Formula, Symmetry, System, Method, Result
alpha-Al2O3, -, "C–F defect pair (CAl–FO), C1 geometry, q = +2", r²SCAN, average distance between the defect C atom and 3 neighboring O atoms 1.299 Å; average distance between the defect F atom and 2 neighboring Al atoms 1.862 Å; net μ_spin 0 Bohr magnetons
α-quartz SiO2, P3221, "C on Si's site, charge +1, C1 symmetry", RPBE at r2SCAN's lattice, average distance between the defect C atom and 3 neighboring O atoms 1.294 Å